Computed values

Crystal; Symmetry; Case; Functional; Remark; Result
gas-phase dissociative electron attachment e⁻ + HfMe4 → HfMe3 + CH3⁻; -; -; CCSD(T)//ωB97X-D3(BJ); not checked against measurements; thermochemical threshold energy at 0 K 3.45 eV
bare NiSi(010), in the setting Pnma, whose b is the shortest axis; -; O atom (bonded to C) of intact adsorbed CO, coverage 0.89 per nm²; r2SCAN+rVV10; "the thin slab distorts; the surface is metastable, as it has a lower form"; "bond length O-C 1.14 Å; height above the adsorbate-free surface's top heavy atom 3.0 Å"
single O2 molecule in an interstitial position in amorphous 2:1 In-Zn oxide; -; void-adjacent site where it sits as triplet O2 in charge state 0, neither O bonded to a metal, EF at the CBM, relative to O2 gas; DD-PBE0; "a learned potential made the glass; not checked against measurements, and a related check on crystals missed; without dispersion; one site in one model"; "formation energy (charge 0) 1.21 eV; formation energy (charge -1) 0.16 eV; formation energy (charge -2) -0.66 eV"
Al2O3 on (001)-oriented germanium; -; interface 2, the lower (001) face of Ge against Al2O3; HSE06 hybrid DFT; "one small model of the interface; this method missed its lab check"; "valence band offset (VBM of Ge less that of amorphous Al2O3) 2.26 eV; conduction band offset (CBM of amorphous Al2O3 less that of Ge) 2.52 eV"
amorphous oxide with a metal composition of In:Ga:Zn = 1:3:2; -; "O atom (neighbours Ga at 1.86 Å (which has 4 O), Ga at 1.88 Å (4 O), Zn at 1.95 Å (4 O); 2.41 Å from the defect) at an O vacancy holding one H (charge +1; as H on metal; the missing O was bonded to 2 In, 1 Ga and 1 Zn; nearest metals In at 2.1 Å, In at 2.2 Å, Ga at 2.2 Å, Zn at 2.6 Å and Zn at 3.6 Å)"; r2SCAN meta-GGA; "such values missed their lab check; a learned potential made the glass"; "quadrupole coupling C_Q of ¹⁷O 5.49 MHz; field-gradient asymmetry η 0.28"
RuAl; Pm-3m; Ar dopant on an Al site (Ar_Al); PBEsol + defect scattering theory; "not checked against measurements; may not be converged with the cell's size"; residual resistivity in the dilute limit 1.68 μΩ cm per at.%
gas-phase dissociative ionization e⁻ + AcOMe → CH3OCO + CH3⁺ + 2 e⁻; -; parent molecule: methyl acetate; CCSD(T)//ωB97X-D3(BJ); -; thermochemical threshold energy at 0 K 13.82 eV
initially bare Al(100), after adsorbing 18.9 Cl per nm²; -; reaction 1/2 Cl2(g) → Cl(surface), 1.27 nm² cell; RPBE//r2SCAN+rVV10; "r2SCAN+rVV10 missed its lab check; a rebuilt layer, which a real surface needn't reach"; "mean reaction energy (from zero up to this coverage) -1.72 eV; mean reaction energy (from 12.6 per nm² up to this coverage) -1.32 eV"
SiCl2OCH(CH2N(CH3)2)(CH3)_ad → dmap_ad + SiCl2_ad at the (111) surface of NiSi2 (Si-terminated); -; dmap: 1-dimethylamino-2-propoxide; optB88-vdW//rev-vdW-DF2; the same calculation in rev-vdW-DF2 missed its lab check; activation barrier from the adsorbed reactant 0.67 eV
organosilicate glass (SiCOH) with CH3/Si = 2/3 (Si27C18O45H54 model); -; reaction Si-O + HF → Si-F + H-O of one molecule with one Si-O bond, for one 1.64 Å Si–O bond selected for low transition-state energy, attacked Si coordinated by 3 O and 1 C, leaving O by 2 Si, Si–O–Si angle 127°; rev-vdW-DF2 on r2SCAN+rVV10 geometries; "not checked against measurements; the glass is a bond-switching model"; energy of the molecule beside the bond before it reacts (relative to the free gas and the empty glass) -0.36 eV
In-Ga-O in the amorphous phase (In:Ga at. ratio 3:1); -; "In atom (neighbours O at 2.08, 2.13, 2.18, 2.28, 2.29 and 2.30 Å; nearest metal In at 3.26 Å; 4.43 Å from the defect) at an O vacancy (charge +1; the missing O was bonded to 2 In and 2 Ga; nearest metals Ga at 1.8 Å, Ga at 2.2 Å, In at 2.5 Å, In at 2.6 Å and In at 3.6 Å)"; HSE06 on r2SCAN geometries; "not checked against measurements; a learned potential made the glass; it may ionize in a larger cell; this method's Ga and In couplings were 30 to 70% too small in two measured radicals; the isotropic part lacks core polarization; this form is never the stable one in HSE06"; "isotropic ¹¹⁵In hyperfine coupling 85.0 MHz; principal ¹¹⁵In hyperfine value (smallest in size) 84.0 MHz; principal ¹¹⁵In hyperfine value (middle in size) 84.0 MHz; principal ¹¹⁵In hyperfine value (largest in size) 88.0 MHz"
the reaction CF3C(O)CC(CF3)O* → CC(CF3)O* + CF3CO* on Ru(0001); -; -; harmonic transition-state theory on optB88-vdW//rev-vdW-DF2; the same calculation in rev-vdW-DF2 missed its lab check on barriers; "log10 of the forward rate constant in s⁻¹ (200 °C) 5.9; log10 of the forward rate constant in s⁻¹ (300 °C) 7.1; log10 of the forward rate constant in s⁻¹ (400 °C) 8.0; log10 of the backward rate constant in s⁻¹ (300 °C, per site at unit coverages) 5.1"
monoclinic (P21/c) Hf0.5Zr0.5O2 with Sn on 37.5% of the cation sites; -; stress-free, one quasi-random Sn12Hf10Zr10O64 cell; r2SCAN+rVV10; the monoclinic phase is strongly distorted; "density 7.587 g/cm³; effective polar phonon frequency 299 cm-1"
AlN(10-10) (clean surface); -; "surface Al atom (bonded to 3 N, and to O of the adsorbate; level with the adsorbate-free surface's top heavy atom) beside intact adsorbed CO2, θ = 1.08 nm⁻²"; r2SCAN on r2SCAN+rVV10 geometries; -; "Bader charge of Al (ground state) 2.41 e; Bader charge of Al (with the core hole, counting its charge) 2.64 e"
P-doped silica glass (PSG, atomic P/Si = 1/8, Si32P4O74 supercell); -; one CH4 molecule, transition state, bottleneck of one cell, ring atoms: 7 Si, 2 P and 9 O, center to nearest atom of unperturbed glass: 1.8 Å, shortest contact: 2.02 Å for H–O; r2SCAN+rVV10; the glass is a bond-switching model; "Bader charge of the molecule -0.01 e; longest bond length in the molecule 1.086 Å; largest displacement of an atom of the glass 0.99 Å; strain energy of the glass 0.89 eV"
loss of one Cl atom from adsorbed Al(CH3)2Cl2 to the surface, forming Al(CH3)2Cl* and Cl*, on Al-terminated Al3Ta(110); -; -; rev-vdW-DF2; an earlier saddle may be higher; "Al-Cl distance in the transition state (breaking bond) 3.94 Å; magnitude of the transition state's imaginary frequency (rigid slab) 29 cm-1; net Bader charge on the adsorbate in the transition state -1.06 e; zero-point correction to the forward barrier -0.02 eV"
clean W(110) vs. amorphous SiO2 with 4.1 OH/nm²; -; initial uptake of (2,4-dimethylpentadienyl)(ethylcyclopentadienyl)ruthenium with no inhibitor, 10 Pa precursor partial pressure; transition-state theory on rev-vdW-DF2//r2SCAN+rVV10 (no better than guessing on published processes); "this method missed its lab check on sticking probabilities; first steps on ideal surfaces, not a film's selectivity; one patch of a glass that a learned potential made; the slab has a lower form; this approach missed its lab check on selectivity; uptake on SiO2 is rough; uptake on W(110) may be too high"; "log10 of the uptake rate on W(110) over that on SiO2 (250 °C) 8.1; log10 of the uptake rate on W(110) over that on SiO2 (350 °C) 6.6"
polar orthorhombic (Pca21) Hf0.5Zr0.5O2 with Be on 6.25% of the cation sites and compensating vacancies on 3.12% of the O sites; -; stress-free, one quasi-random Hf15Zr15Be2O62 cell; DFT-LDA; not checked against measurements; mean optical permittivity 5.12
near-interface Si dangling bond (back bonds: 2 Si, 1 O) in SiO2 on Si(001); -; 1.2 Å into the Si from interface 1, total charge 0, reaction: Si-H + H2O → Si-OH + H2; HISS; "one path at one site in one model; not checked against measurements"; forward barrier 1.47 eV
isolated neutral Ni–Ru atom pair; -; lowest-lying state found, central collision (b = 0), energy in the centre-of-mass frame; scalar-relativistic LDA; not checked against measurements; "distance of closest approach (at 1000 eV) 0.602 Å; distance of closest approach (at 3000 eV) 0.4288 Å"
gas-phase reaction Mo(MeCp)(CO)2(NO) + C6H5OH → Mo(OC6H5)(CO)2(NO) + MeCpH; -; "second reactant: a molecular model of a phenolic hydroxyl; surface modeled: an oxidised carbon mask, or a resist; MeCpH: 1-methylcyclopentadiene"; transition-state theory with Eckart tunneling on r2SCAN-D4//ωB97X-D3(BJ); not checked against measurements; "log10 of the rate constant in cm³ molecule⁻¹ s⁻¹ (100 °C, high-pressure limit) -29.0; log10 of the rate constant in cm³ molecule⁻¹ s⁻¹ (200 °C, high-pressure limit) -26.2; log10 of the rate constant in cm³ molecule⁻¹ s⁻¹ (300 °C, high-pressure limit) -24.4; log10 of the rate constant in cm³ molecule⁻¹ s⁻¹ (400 °C, high-pressure limit) -23.1"
the aqueous cleavage of the Si-Si bond of SiH(GeH3)2-SiH3 (a cluster model of SiGe) by HF2⁻; -; 3 further explicit waters, etchant at 1 mol/L, associative path; ωB97M-V/C-PCM//B3LYP-D4; "this method missed its lab check; no saddle was found, so a constrained structure stands in for it"; Gibbs energy of the second transition state relative to the separated reactants (Si-Si breaks, 25 °C) 115.5 kJ/mol
Ni2Si; Pnma; V_Si–C complex, C coordinated by 6 Ni, vacancy formation energy included, C from CH4 releasing H2, removed Si referenced to elemental Si; PBEsol on rescaled r2SCAN geometries; not checked against measurements; "solution energy (without zero-point energy) 4.95 eV; solution energy (with zero-point energy from r2SCAN) 4.37 eV"
bare C54-phase TiSi2(001); -; "surface Ti atom (bonded to 6 Si, and to O and C of the adsorbate; level with the adsorbate-free surface's top heavy atom) beside reacted CoCp(CO)2 (split into C5H5Co (on Si and Ti), CO (on Ti) and CO (on Si and Ti)), θ = 0.64 nm⁻²"; r2SCAN ΔSCF on r2SCAN+rVV10 geometries; "its lab check passed, but had no case like this; the thin slab distorts; the surface is metastable, as it has a lower form; other products may be lower"; "core-level Ti 2p3/2 binding-energy shift (relative to the substrate's own line) 0.66 eV; initial-state part of the Ti 2p3/2 shift (relative to the substrate's own line) 0.90 eV; final-state (screening) part of the Ti 2p3/2 shift (relative to the substrate's own line) -0.24 eV"
M-phase (P21/c) HfO2 (-111) film with 6 layers of metal ions and vacuum on both sides; -; Gd-doped in the first subsurface cation layer, 2 Gd on Hf sites and 1 oxygen vacancy per 44 Å², unpassivated; LDA on r2SCAN+rVV10 geometries; not checked against measurements; "solution energy (taking up bixbyite Gd2O3 and giving off monoclinic HfO2) 0.310 eV per Gd; change on doping in the vacuum-level step (face near the dopants minus far face) -0.03 eV"
reactant complex of the gas-phase oxidative addition Ru(C2H5)Cp(CO) + NH3 → RuH(C2H5)(NH2)Cp(CO); -; singlet spin state; ωB97X-D3(BJ); -; "entropy at 298 K and 1 bar relative to the separated reactants -139.7 J/(mol K); total Hirshfeld charge on the first reactant's atoms -0.23 e"
gaseous Zr(MeCp)Me(OMe)⁻; -; singlet, anion of: methoxo(methyl)(methylcyclopentadienyl)zirconium; ωB97X-D3(BJ); -; "shortest Zr-C distance (center to ligand) 2.315 Å; longest Zr-C distance (center to ligand) 2.587 Å; Zr-O distance 1.974 Å; C-Zr-MeCp angle 110 degrees; C-Zr-O angle 113 degrees; MeCp-Zr-O angle 138 degrees"
the gas-phase silylation Ni(CH2CHCH2)Cp + SiH2Cl2 → Ni(SiHCl2)Cp + CH3CHCH2; -; -; ωB97X-D3(BJ); -; "activation entropy at 298 K and 1 bar (from separated reactants, singlet path) -167.9 J/(mol K); zero-point contribution to the activation enthalpy (from separated reactants, singlet path) 1.1 kJ/mol"
amorphous oxide with a metal composition of In:Ga:Zn = 1:3:6; -; "O atom (neighbours Ga at 1.88 Å (which has 4 O), Zn at 1.93 Å (4 O), Zn at 1.95 Å (4 O), In at 2.63 Å (4 O); 3.05 Å from the defect) at an O vacancy (charge +1; the missing O was bonded to 1 In and 2 Zn; nearest metals In at 2.0 Å, Zn at 2.5 Å, Zn at 2.9 Å, Zn at 2.9 Å and Zn at 3.0 Å)"; r2SCAN meta-GGA; "not checked against measurements; a learned potential made the glass; it may ionize in a larger cell; this form is never the stable one in HSE06"; "isotropic ¹⁷O hyperfine coupling -65.3 MHz; principal ¹⁷O hyperfine value (smallest in size) -58.1 MHz; principal ¹⁷O hyperfine value (middle in size) -58.2 MHz; principal ¹⁷O hyperfine value (largest in size) -79.6 MHz"
HfO2 in the tetragonal P42/nmc structure with Mg replacing 3.12% of the cations, charge-balanced by vacancies on 1.56% of the O sites; -; εxx = εyy = +3% referred to the polar phase's (111) plane, this phase's own lowest-energy orientation, one SQS realization, Hf31MgO63; r2SCAN+rVV10; "this method missed its lab check; the tetragonal cell is distorted, and is tetragonal only on average"; "mean static permittivity (at fixed strain) 36.4; static permittivity normal to the film (at fixed strain, with its fourfold axis at about 55° to the film's normal) 23.5; lowest principal static permittivity (at fixed strain) 17.2; middle principal static permittivity (at fixed strain) 24.9; highest principal static permittivity (at fixed strain) 67.2"
acetylacetone (enol) adsorbed on Si(110), with one H on each top Si atom; -; molecular adsorption, coverage 0.80 nm⁻²; HSE06-D3//r2SCAN+rVV10; "not checked against measurements; at best metastable, as a reacted form is lower in r2SCAN+rVV10"; adsorption energy (negative if bound) -0.46 eV
amorphous In-Ga-Zn oxide (In:Ga:Zn = 4:2:3); -; "Zn atom (bonded to 4 O; 3.99 Å from the defect) at interstitial H (charge -1; as a hydroxyl; nearest metals In at 2.6 Å, In at 2.8 Å, Zn at 2.8 Å, In at 2.9 Å and Zn at 3.0 Å)"; r2SCAN meta-GGA; "not checked against measurements; a learned potential made the glass; it may ionize in a larger cell; metals trap two of the electrons, and in HSE06 such forms are almost never as stable as charge +1; without the cell's charged background, about 0.2 eV higher per unit of positive charge; with the core hole its sign may differ"; "initial-state Zn 1s binding-energy shift (relative to its element's mean in the defect-free film) 0.01 eV; initial-state Zn 1s binding-energy shift (relative to the same atom without the defect) 0.08 eV"